Crystal	Functional	Result
HfS2/PdS2 bilayer	r²SCAN+rVV10 with HSE06 band edges	CBM of HfS2 relative to PdS2 -0.843 eV
Mo0.75W0.25Se2/MoSTe bilayer	r²SCAN+rVV10 with HSE06 band edges	CBM of Mo0.75W0.25Se2 relative to MoSTe -0.404 eV